Calculated properties

* gaseous RhH(MeCp)(CH3): ωB97X-D3(BJ) net dipole moment 2.37 D
* TiN(100) slab, bare before N was replaced by 2 O at 8.4 per nm², recoil ejection of TiO from the surface, recoil of 13.89 eV along the outward normal given to the entire TiO group with the ligands it shares with neighbours, 3 Ti–O and 1 O–Ti surface bonds, Ti 0.61 Å beneath the top atom, cell area 0.71 nm², 0 K, one trajectory: r²SCAN molecular dynamics restoring force on TiO at 93.9 fs 1.33 eV/Å, restoring force on TiO at 127.59 fs 0.57 eV/Å, restoring force on TiO at 172.5 fs 0.24 eV/Å
* Ni(CO)4* → Ni(CO)3* + CO* on CH3-precovered (5.3 nm⁻²) Al/Ni-terminated NiAl(110), 0.94 nm² of surface per periodic cell: harmonic transition-state theory on r²SCAN+rVV10//rev-vdW-DF2 (remark: the same calculation in rev-vdW-DF2 missed its lab check on clean surfaces' barriers; any barrier to entering the layer is left out; may be too fast, as any rise to the separated fragments isn't counted) base-10 logarithm of the reaction probability per incident gas molecule at 300 °C, if not blocked by the layer 0.0
* Si, (F_i–C_i) defect complex, M_tot = 1 μ_B at q = 0, M_tot = 0 μ_B at q = -1: HISS (remark: such values missed their lab check) relaxation energy in charge state 0, from the equilibrium geometry of charge state -1 0.14 eV, SHR in charge state 0, from the geometry of charge state -1 3.6, effective phonon frequency ħΩ for charge state 0 in the 0/-1 configuration coordinate diagram 38 meV, relaxation energy in charge state -1, from the equilibrium geometry of charge state 0 0.14 eV, SHR in charge state -1, from the geometry of charge state 0 3.4, effective phonon frequency ħΩ for charge state -1 in the 0/-1 configuration coordinate diagram 41 meV
* GaN, (Be_Ga–Al_Ga) defect complex, charge 0, spin 1/2, about Cs symmetry, nucleus: Ga with 4 N at 1.94 to 1.95 Å, 4.36 Å from the atom with the most spin, mean of 2 alike: PBEsol on HSE06 geometries (remark: the isotropic part lacks core polarization) isotropic hyperfine parameter a(⁶⁹Ga) -7.79 MHz, ⁶⁹Ga anisotropic hyperfine parameter b (A∥ = a + 2b) 0.93 MHz
* near-interface N_O in an a-Al2O3/a-InGaZnO4 stack, d = 2.7 Å from interface 2 into a-InGaZnO4, first shell 1 Ga / 2 In / 1 Zn: HSE06 (remark: one site in one model; a metastable level; the glass itself may hold the carrier; includes a wider rearrangement of the stack; this method missed its lab check; includes rebonding) unrelaxed trap level (+2 → +1, initial-state geometry) above the valence band top of amorphous InGaZnO4 3.45 eV, E_relax after vertical transition (+2 → +1) 1.35 eV, unrelaxed trap level (+1 → +2, initial-state geometry) above the valence band top of amorphous InGaZnO4 0.50 eV, E_relax after vertical transition (+1 → +2) 1.61 eV, offset ΔQ of the potential energy minima in the configuration coordinate diagram, +2/+1 13.3 amu^½ Å
* bare TiSi2 (001) substrate (C54 phase), surface Ti atom (bonded to 8 Si, and to Si of the adsorbate; level with the adsorbate-free surface's top heavy atom; one of 2 alike) beside reacted SiI4 (split into Si (on Si and Ti) and 4 × I (on Ti)), surface coverage 0.64 nm⁻²: r²SCAN on r²SCAN+rVV10 geometries (remark: the thin slab distorts; the surface is metastable, as it has a lower form; other products may be lower) Bader atomic charge q(Ti) in the electronic ground state 1.27 e, net Bader charge of the core-ionized titanium atom, core-hole charge included 0.87 e
* the gas-phase reaction MoH2Cp2 + cyclo[NHSiH2NHSiH2] → MoH(cyclo[NSiH2NHSiH2])Cp2 + H2, second reactant: a molecular model of a silazane ring of two Si; surface modeled: silicon nitride: PW6B95-D3(BJ)//ωB97X-D3(BJ) (remark: not checked against measurements; a structure keeps a stray imaginary mode) ΔH_rxn at 298 K 21.0 kJ/mol
* bare cubic TaN(100), distorted, S atom (bonded to 2 H, and to Ta of the surface) of intact adsorbed H2S, coverage 0.65 per nm²: RPBE ΔSCF on r²SCAN+rVV10 geometries (remark: not checked against measurements; the thin slab distorts; the surface is metastable, as it has a lower form; the slab is probably too thin, so it may be 0.4 eV off; at best metastable, as a reacted form is lower) work-function-corrected S 2p3/2 binding energy shift vs. S with 2 bonded H neighbours in H2S vapour (Φ of the adsorbate-free surface added) -2.63 eV
* sinoite (Si2N2O), Ni_Si defect, M_tot = 5 μ_B at q = +1, M_tot = 4 μ_B at q = 0: DD-r²SCAN + one-dimensional multiphonon theory with HSE06 coupling (remark: the spin is unsure; from an extrapolated curve; near or past the s-wave limit, so it only shows fast capture; such values missed their lab check badly, and real capture can be far faster) direct multiphonon-emission cross section for valence-band hole capture at 300 K, q = 0 1.4e-14 cm²
* a-In-Zn-O (cation ratio In:Zn = 2:1), In atom (bonded to 6 O; 3.00 Å from the defect) at interstitial H (charge -1; as a hydroxyl; nearest metals Zn at 2.5 Å, Zn at 2.7 Å, In at 2.7 Å, In at 3.0 Å and In at 3.0 Å): r2SCAN (remark: not checked against measurements; a learned potential made the glass; the structure isn't a minimum in HSE06; it may ionize in a larger cell; metals trap two of the electrons, and in HSE06 such forms are almost never as stable as charge +1; includes a lasting rearrangement of the glass; without the cell's charged background, about 0.2 eV higher per unit of positive charge; with the core hole its sign may differ) In 1s BE shift (initial state only) vs. mean In BE of the defect-free film -0.24 eV, ΔEB(In 1s, initial state) with respect to the same site in the defect-free cell 0.10 eV
* amorphous InGaZnO_x (In/Ga/Zn molar ratio 1/4/1), Ga atom (bonded to 4 O; 2.78 Å from the defect) at interstitial H (charge -1; as H on metal; nearest metals In at 1.7 Å, Ga at 2.6 Å, In at 2.7 Å, Ga at 2.8 Å and Zn at 2.8 Å): LAK on r²SCAN geometries (remark: such values missed their lab check; a learned potential made the glass; usually not the lowest form at this charge) ⁷¹Ga QCC (C_Q) 21.6 MHz
* reaction Hf(N(CH3)2)3(NH3)* → Hf(N(CH3)2)2(NH3)* + N(CH3)2* on Hf/N-terminated HfN(100): r²SCAN+rVV10//rev-vdW-DF2 (remark: this method puts whole depositions too far uphill) reaction energy for separately adsorbed reactants and products -0.49 eV
* ZnO, Ir_Zn defect, M_tot = 2 μ_B at q = +1, M_tot = 3 μ_B at q = 0: HISS + one-dimensional multiphonon theory with HSE06 coupling (remark: a lower electronic state was found; one vibration describes it poorly; from an extrapolated curve; other routes probably dominate; such values missed their lab check badly, and real capture can be far faster) direct multiphonon-emission cross section for valence-band hole capture at 300 K, q = 0 3.6e-24 cm²
* stibnite Sb2S3, C_Sb defect, Wyckoff position 4c, coordinated by 5 S at an average distance of 2.70 Å: G0W0 from r²SCAN + r²SCAN+rVV10 relaxation energies (remark: not converged with the cell's size; not checked against measurements) (+1/0) defect level above the top of the valence band 1.44 eV, (0/-1) defect level above the top of the valence band 1.63 eV
* thermal ALD of CuAl2 on Al/Cu-terminated θ-CuAl2(101) from Cu(P(CH3)3)(acac), then AlI3, then H2, doses: 10 Pa for 2 s then 100 Pa for 10 s then 100 Pa for 10 s, with 5 s purges, acac: acetylacetonate: a mean-field microkinetic model on RPBE//rev-vdW-DF2 (worse than guessing on published processes) (remark: this model missed its lab check; growth from the precursor alone may be false; the precursor already loosens a ligand as it lands; the model has no sink for the precursor's carbon, so any that stays limits growth; saturation is unsure, as dense layers rebuild the surface; no growth of CuAl2, with solid Al2O3 favoured; that may be false, as this functional puts deposition too far uphill; not yet steady) net growth per cycle (GPC) of Al at 100 °C 0.00 atoms/nm², net growth per cycle (GPC) of Cu at 100 °C 0.00 atoms/nm²